Calculated properties

compound & space group & method & result \\
\hline
(H3O)TcO4 & P1, triclinic & r2SCAN+rVV10 & volume per atom 11 Å³ per atom \\
CaCu5-type YCu5 & P6/mmm, hexagonal & r2SCAN & average Bader volume of Y 15.2 Å^3; average Bader volume of Cu 14.4 Å^3 \\
CuMnGeS4 & Imma & r2SCAN & product of resistivity and electron mean free path along the least favourable axis 33.1 ×10⁻¹⁶ Ω m²; spin polarization of the current 15 % \\
Sr4Ag2N & I4/mmm & r2SCAN & average Bader volume of Sr 22.6 Å^3; average Bader volume of Ag 51.9 Å^3; average Bader volume of N 21.0 Å^3 \\